Calculated properties

Li₉Al₄ (C2/m), structure optimized with r2SCAN, axes chosen so that a > c > b by r²SCAN + Boltzmann transport with a constant mean free path (remark: not checked against measurements) => three-axis-averaged transverse orbital Δρ/ρ(0) at Bℓ = 100 T nm (ℓ the mean free path) 2.2 %, three-axis-averaged transverse orbital Δρ/ρ(0) at Bℓ = 1000 T nm (ℓ the mean free path) 47 %, relative resistivity change from orbital motion in a longitudinal magnetic field, averaged over three axes at Bℓ = 100 T nm 0.82 %, relative resistivity change from orbital motion in a longitudinal magnetic field, averaged over three axes at Bℓ = 1000 T nm 15 %
amorphous SiO2 with 4.1 OH per nm², reaction O-SiH2(NHtBu)* + H2O → O-SiH2(OH)* + tBuNH2 (co-reactant's ligand exchange; following O-H* + SiH2(NHtBu)2 → O-SiH2(NHtBu)* + tBuNH2; the grafted Si is bonded to one O of the surface), 1.45 nm² cell by transition-state theory on ωB97M-V//r²SCAN+rVV10 with a CCSD(T) cluster correction (remark: r2SCAN+rVV10 missed its lab check on barriers; a higher saddle may lie on the way; one patch of a glass that a learned potential made) => log10(rate/s⁻¹) per free site from the gas at 1 Torr, 100 °C 4.3, log10(rate/s⁻¹) per free site from the gas at 1 Torr, 200 °C 4.0, log10(rate/s⁻¹) per free site from the gas at 1 Torr, 300 °C 3.8, log10(rate/s⁻¹) per free site from the gas at 1 Torr, 400 °C 3.7, log10 of the surface reaction rate constant in s⁻¹, starting from the adsorbed state, at 100 °C 10.1, log10 of the surface reaction rate constant in s⁻¹, starting from the adsorbed state, at 200 °C 10.8
YAuSi (P6₃/mmc), r²SCAN geometry by DFT-r2SCAN => ⟨v_F⟩ 5.55 ×10⁵ m/s
In(OH)₂(H₂O)-OSi(OH)₃ + OH⁻ reaction in water (In–O bond breaking, In silicate cluster model), 1 M etchant, +3 explicit H2O, hydrolytic cleavage by PBE0-D3(BJ)/SMD//B3LYP-D4 (remark: this method missed its lab check; the change with temperature is unreliable; the metal has fewer neighbors than in many solids, so may react far more easily than its film; the metal may hold too few waters; ωB97M-V's barriers on metals are below measured ones; forms with a further bridge, which can be much lower, were left out) => common logarithm of the transition-state theory (TST) rate per bond per second in 1 molar etchant at 80 °C 10.0
free-standing (112) slab of tetragonal (P42/nmc) ZrO₂ with 7 cation layers, bare slab, Miller indices for a 3.6 × 3.6 × 5.2 Å cell by one-shot HSE06 on r²SCAN+rVV10 orbitals and geometries (remark: not checked against measurements; the k-mesh can miss a band edge) => χ (bulk CBM, two-surface average) 2.09 eV
isolated Mo adatom on a pseudomorphic Ru monolayer on Cu(111) by transition-state theory on r²SCAN+rVV10 (remark: not checked against measurements; the adatom is partly embedded, or the surface buckles under it; the slab's magnetism may be an artefact; the added element's arrangement is assumed; the prefactor is assumed, and may be tenfold off) => rate constant k_hop(25 °C) per path, easiest direction 0.096 s⁻¹, rate constant k_hop(100 °C) per path, easiest direction 72 s⁻¹, rate constant k_hop(250 °C) per path, easiest direction 150000 s⁻¹, rate constant k_hop(400 °C) per path, easiest direction 1.1e+07 s⁻¹
F interstitial in 1:1:2 (In:Ga:Zn) amorphous In-Ga-Zn oxide, fluoride site in the -1 state, F–cation distances 2.10 Å (Zn), 2.20 Å (In), 2.44 Å (In), E_F at the CB edge, vs. ½F₂ by DFT-r2SCAN (remark: a learned potential made the glass; not checked against measurements; one site in one model) => formation energy at charge -1 -3.37 eV
charge-compensated Mg-doped tetragonal Hf₀.₅Zr₀.₅O₂ (P42/nmc) with Mg on 9.38% of cation sites and vacancies on 4.69% of O sites, zero stress, one Zr₁₅Hf₁₄Mg₃O₆₁ special quasirandom structure (SQS) by r²SCAN+rVV10 => mass per unit volume 7.796 g/cm³, effective frequency of the polar phonons 244 1/cm